First-principles data

r2SCAN on r2SCAN+rVV10 geometries predicts that intact adsorbed Si2Cl6 on clean m-HfO2(-111) (θ = 0.76 nm⁻²) (remark: at best metastable, as a reacted form is lower) has a vacuum level with the adsorbate relative to that of the adsorbate-free surface of 0.56 eV.